We ran PBEsol on HSE06 geometries on Mo_C in diamond (C) (charge 0, spin 1, about Td symmetry, nucleus: C with 3 C at 1.50 Å and 1 Mo at 1.86 Å, 1.86 Å from the atom with the most spin, mean of 4 alike) and found that its isotropic ¹³C hyperfine coupling a is -10.4 MHz, its axial ¹³C hyperfine coupling b (A∥ = a + 2b) is 0.33 MHz and its net spin on the atom (in its Voronoi cell) is 0.042 electrons.

When the aqueous-phase reaction of [In(H2PO4)2(H2O)4]⁺ with H2PO4⁻ giving [In(H2PO4)3(H2O)3] + H2O (ligand, in any protonation state: phosphate) is calculated with PBE0-D3(BJ)/SMD//B3LYP-D4 with no outer waters (remark: the same calculation in ωB97M-V/SMD missed its lab check; the method's mean absolute error on like measurements is 10.0 log units), the log10 of the binding constant at 25 °C is 10.1.

We ran BEEF-vdW + harmonic transition-state theory on rescaled rev-vdW-DF2 geometries and vibrations on outward diffusion of F at the N-terminated ε-TaN(10-11) surface (1.2 F atoms/nm², from its most stable site 2.15 to 4.3 Å deep to that up to 2.15 Å deep) (remark: not checked against measurements; the saddle leads to a state with a displaced host atom) and found that its log10 of the rate constant in s⁻¹ (200 °C) is -11.4, its log10 of the rate constant in s⁻¹ (300 °C) is -7.1 and its log10 of the rate constant in s⁻¹ (400 °C) is -4.1.

When the band of the C-O stretch of O bonded to C and Ru (2 modes per cell) at the reacting site after the step W(CO)5* → W(CO)4* + CO* (earlier: W(CO)6 dissociates at its bond to CO) on pristine Ru(0001) (in-plane cell area of 1.0 nm²) is calculated with PBEsol (remark: such values missed their lab check in r2SCAN+rVV10; the product may have lower forms), the harmonic wavenumber (intensity-weighted mean) is 1496 cm-1.

When Mg on Hf's site next to N on O's site in HfZrO4 (Pc) (polar orthorhombic phase, Hf and Zr in alternate (001) planes, charge +2, spin 1/2, on the O site with 2 Hf and 1 Zr at a mean 2.11 Å, about C1 symmetry, nucleus: O with 2 Hf at 2.10 to 2.36 Å and 2 Zr at 2.22 Å, 3.64 Å from the atom with the most spin) is calculated with DD-PBE0 on HSE06 geometries, the isotropic ¹⁷O hyperfine coupling a is -2.62 MHz, the axial ¹⁷O hyperfine coupling b (A∥ = a + 2b) is -1.31 MHz, the quadrupole coupling eQVzz/h of ¹⁷O is 0.92 MHz and the net spin on the atom (in its Voronoi cell) is 0.007 electrons.

When the ligand transfer F* + SiH2Cl2 → Cl* + SiH2FCl, which hands Cl to a top Ga atom (originally bonded to 3 F and 2 O) on β-Ga2O3(010) slab with a fluorinated surface holding 11.6 F per nm² (surface area of 1.37 nm² per cell) is calculated with rev-vdW-DF2//r2SCAN+rVV10 (remark: not checked against measurements; the surface is metastable, as it has a lower form), the adsorption energy before reaction (negative if bound) is -0.59 eV and the reaction energy (from the separated reactants to the adsorbed products, before desorption) is -0.76 eV.

We ran HSE06 on r2SCAN geometries on an Ge atom dissolved interstitially in amorphous Si2N2O (q = 0, average of the lowest-energy sites of the cells) (remark: not checked against measurements; a learned potential made the glass; the guest binds to a flaw of the glass in some cells) and found that its solution energy (against a free Ge atom) is -2.10 eV.

We ran HSE06 ΔSCF on r2SCAN+rVV10 geometries on a Br atom (in Br2HOTi; bonded to Ti; one of 2 alike) of the adsorbed product of the step O-TiBr3* + H2O → O-TiBr2(OH)* + HBr (earlier: TiBr4 binds at O-H and loses Br as HBr) on hydroxylated anatase TiO2 (001) facet with 4.7 singly coordinated OH groups per nm² (surface concentration Γ = 0.78 nm⁻²) (remark: not checked against measurements; the real surface's full reconstruction is left out; the product may have lower forms) and found that its core-level Br 3d5/2 binding-energy shift (relative to Br bonded to Ti in gaseous TiBr4) is -1.73 eV.